DFT results

* rhombohedral Ga2InN3 in R3, uniaxial [0001] strain of +1.6%: PET-OMat-S (machine-learned potential) elastic strain energy 2.714 meV per atom, uniaxial stress (+ tensile, − compressive) 4.193 GPa
* RhPtCo3Al10 in Pm, +0.75% biaxial strain in the (001) plane: PET-OMAD-S (machine-learned potential) elastic strain energy 1.290 meV per atom, mean in-plane stress σ∥ (positive = tensile) 1.730 GPa